First-principles data

## I2Mg9Se8 in P-3m1
r²SCAN+rVV10 results
lowest optical phonon frequency at Γ: 17 cm⁻¹
wavenumber of the highest vibrational mode at the Brillouin zone center with TO–LO splitting: 373 cm⁻¹
smallest principal static dielectric constant: 10.45

## LiScB2C2 in P-6m2
DFT-r2SCAN results
lowest optical phonon frequency at Γ: 272 cm⁻¹
maximum phonon frequency ω_max at the Gamma point (no NAC): 1055 cm⁻¹

## K2NiS2 in Immm
r²SCAN+rVV10 results
lowest optical phonon frequency at Γ: 91 cm⁻¹
wavenumber of the highest vibrational mode at the Brillouin zone center with TO–LO splitting: 373 cm⁻¹

## monoclinic Br6K2Sn
r²SCAN+rVV10 results
lowest optical phonon frequency at Γ: 34 cm⁻¹
wavenumber of the highest vibrational mode at the Brillouin zone center with TO–LO splitting: 234 cm⁻¹

## BF2KO in P2_1/c
r²SCAN+rVV10 results
lowest optical phonon frequency at Γ: 40 cm⁻¹
wavenumber of the highest vibrational mode at the Brillouin zone center with TO–LO splitting: 1299 cm⁻¹

## PS4Sc in P4/nbm
r²SCAN+D4 results
lowest optical phonon frequency at Γ: 93 cm⁻¹
wavenumber of the highest vibrational mode at the Brillouin zone center with TO–LO splitting: 589 cm⁻¹
smallest principal static dielectric constant: 4.89

## Na7O16P5 in P1
r²SCAN+rVV10 results
lowest optical phonon frequency at Γ: 53 cm⁻¹
wavenumber of the highest vibrational mode at the Brillouin zone center with TO–LO splitting: 1318 cm⁻¹

## LiBr3·2H2O in P1
r²SCAN+rVV10 results
lowest optical phonon frequency at Γ: 50 cm⁻¹
wavenumber of the highest vibrational mode at the Brillouin zone center with TO–LO splitting: 3724 cm⁻¹

## HfNa2O3 in C2/m
r²SCAN+rVV10 results
lowest optical phonon frequency at Γ: 99 cm⁻¹
wavenumber of the highest vibrational mode at the Brillouin zone center with TO–LO splitting: 643 cm⁻¹

## cubic double perovskite BiBr6Cs2Cu
DFT-r2SCAN results
lowest optical phonon frequency at Γ: 24 cm⁻¹
maximum phonon frequency ω_max at the Gamma point (no NAC): 171 cm⁻¹

## Cl6Cs2GeZn in R3m
r²SCAN+rVV10 results
lowest optical phonon frequency at Γ: -28 cm⁻¹
wavenumber of the highest vibrational mode at the Brillouin zone center with TO–LO splitting: 374 cm⁻¹

## AlC2O3 in C2/m
r²SCAN+rVV10 results
lowest optical phonon frequency at Γ: 146 cm⁻¹
wavenumber of the highest vibrational mode at the Brillouin zone center with TO–LO splitting: 1833 cm⁻¹

## ordered KNaSe1.5S1.5 in P1
r²SCAN+rVV10 results
lowest optical phonon frequency at Γ: 54 cm⁻¹
wavenumber of the highest vibrational mode at the Brillouin zone center with TO–LO splitting: 379 cm⁻¹

## Ba4MgAg2Pb in I4/mmm
DFT-r2SCAN results
lowest optical phonon frequency at Γ: -48 cm⁻¹
maximum phonon frequency ω_max at the Gamma point (no NAC): 164 cm⁻¹

## ScZr2O5Br in Pmn21
r²SCAN+D4 results
lowest optical phonon frequency at Γ: 39 cm⁻¹
wavenumber of the highest vibrational mode at the Brillouin zone center with TO–LO splitting: 726 cm⁻¹
smallest principal static dielectric constant: 8.29

## PbIF in P4/nmm
r²SCAN+rVV10 results
lowest optical phonon frequency at Γ: 41 cm⁻¹
wavenumber of the highest vibrational mode at the Brillouin zone center with TO–LO splitting: 334 cm⁻¹
average frequency of the IR-active modes: 49 cm⁻¹